the reaction N(CH3)2* + CH3OH* → HN(CH3)2* + CH3O* on Mo(321) by RPBE//rev-vdW-DF2 => transition-state energy relative to the separately adsorbed reactants 0.45 eV
reaction Ru(acac)3* + H* → Ru(acac)2* + Hacac* on Ru(10-11), Hacac: acetylacetone (enol), acac: acetylacetonate by r2SCAN+rVV10//rev-vdW-DF2 (remark: the same calculation in rev-vdW-DF2 missed its lab check; close to its periodic image, so may depend on the cell's size; the saddle is only one stage's, and another may be higher; the barrier may be far too high, as the path may not begin at the reactant's lowest pose; DFT didn't follow the whole path) => transition-state energy relative to the separately adsorbed reactants 1.97 eV